Compound & Symmetry & Case & Method & Remark & Result \\
\hline
C & Fd-3m & interstitial C next to interstitial C, charge 0 & r2SCAN meta-GGA & such values missed their lab check & initial-state chemical shift of the carbon 1s binding energy for one atom 1.0 Å from the centre of the defect, referenced to the perfect lattice -2.26 eV; initial-state chemical shift of the carbon 1s binding energy for one atom 1.1 Å from the centre of the defect, referenced to the perfect lattice -2.34 eV; initial-state chemical shift of the carbon 1s binding energy for one atom 1.3 Å from the centre of the defect, referenced to the perfect lattice -1.13 eV; initial-state chemical shift of the carbon 1s binding energy for one atom 1.4 Å from the centre of the defect, referenced to the perfect lattice -0.76 eV; initial-state chemical shift of the carbon 1s binding energy for one atom 1.6 Å from the centre of the defect, referenced to the perfect lattice -0.97 eV; carbon 1s initial-state core-level shift (CLS) in binding energy with respect to the pristine crystal, for the one atom with the lower value among 2 inequivalent types 1.8 Å from the center of the defect -0.82 eV \\
gaseous Al(tBu)2⁻ & - & anion of: bis(tert-butyl)aluminium & ωB97M-V//ωB97X-D3(BJ) & - & multiplicity of the electronic ground state 1 \\
amorphous SiO$_2$ with 4.1 OH/nm² & - & reaction O-[C5H13O2Si]* + Hf(OtBu)4 → O-Hf(OtBu)3* + [C5H13O2Si]OtBu (Hf(OtBu)4 = tetrakis(tert-butoxo)hafnium) at a full inhibitor layer of trimethoxy(propyl)silane (bound by Si(nPr)(OMe)3 + H* → SiC5H13O2* + CH4O; 2.8 per nm²), less one molecule per cell,, 1.45 nm² supercell & ωB97M-V//r²SCAN+rVV10 & not checked against measurements; one patch of a glass that a learned potential made; the slab has a lower form & reaction energy to the adsorbed products, relative to the separated reactants -0.06 eV \\
gallium vacancy point defect sitting on the 180° wall between polar domains, wall plane (21$\bar{3}$0), in GaN with the wurtzite (B4) structure & - & IDB* inversion domain boundary, kinks every 2½ unit cells, wall step by motion of these kinks, defect charge -3, 1 defect per 87 Å² of wall & HSE06 on r²SCAN+rVV10 geometries & not checked against measurements & domain-wall propagation barrier in the absence of the defect, at equal wall area 1.137 eV \\
bare RuAl(110) & - & C atom (in C4H4S; bonded to H and C, and to Al and 2 Ru of the surface) of reacted thiophene (rearranged), coverage 1.00 per nm² & r²SCAN on r²SCAN+rVV10 geometries & other products may be lower & ground-state QTAIM charge of C -0.66 e; final-state partial charge on C from Bader analysis, including the charge of the core hole -1.20 e; ΔN$_{Bader}$ of the adsorbate (core-hole state minus ground state, overestimates charge transfer) 0.98 \\
bare Ru(0001) & - & reaction [C2F3O2]* + HfCl4 → Cl* + [C2F3O2]HfCl3* at a full inhibitor layer of CF3COOH (bound by CF3COOH → C2O2F3* + ½ H2; 6.3 per nm²), 1.57 nm² cell & r²SCAN+rVV10 & not checked against measurements; a higher saddle may lie on the way; from a constrained structure, not a true saddle & saddle-point energy relative to the isolated reactants 1.30 eV; activation energy E$_a$ referenced to the adsorbed state 1.65 eV \\
solid Zr(C5Me5)(BH4)3 & - & molecular crystal, sp. gr. P$\bar{1}$, Z(primitive) = 2 & r²SCAN-D4//rev-vdW-DF2 & the same calculation in rev-vdW-DF2 missed its lab check on differences between like compounds & sublimation energy excluding zero-point and thermal contributions 88.9 kJ/mol; estimated sublimation enthalpy ΔH$_{sub}$ at 298 K (static ΔE$_{sub}$ − 2RT) 83.9 kJ/mol; static sublimation energy (D4 dispersion term only) 55.9 kJ/mol \\
4H-CSi & P6$_3$mc, no. 186 & Pt substituting for Si (Pt$_{\mathrm{Si}}$), hexagonal Si position in the 4H lattice, charge q = -1, 3 unpaired e⁻ & GGA-PBEsol & its small supercell probably lowers the symmetry; from a small supercell, whose images affect the defect strongly & on-site IFC of Pt (softest axis) 14.5 eV/Å²; Pt self-force constant in the principal direction of intermediate stiffness 15.3 eV/Å²; on-site IFC of Pt (stiffest axis) 15.3 eV/Å² \\